Simulation summary

ZnInGaO4 [R3m], Sc-on-Zn substitution (Sc_{Zn}), ordered cell, q = +1, no phonon-electron scattering, n_def = 1e20 cm⁻³, isotropic average by r2SCAN + T-matrix and Boltzmann transport (remark: this method missed its lab check on dopants that give free carriers; the defect's scattering is probably a little low; the real, disordered material conducts heat much less well) -> lattice thermal conductivity at 300 K (with only the defect's force-constant change) 23.9 W/(m K)